molybdenite (MoS2) (space group P6_3/mmc, hexagonal), external pressure of 2 GPa by HSE06 (remark: doubtful: it includes the strain energy of another functional's geometry) => enthalpy relative to the octahedral (1T) structure -357.2 meV/atom